We ran MACE-MPA-0 (machine-learned potential) on Sc<sub>5</sub>Co<sub>4</sub>Sn (P4/mmm) (remark: without LO-TO splitting) and found that its highest optical phonon frequency at Γ is 269 1/cm.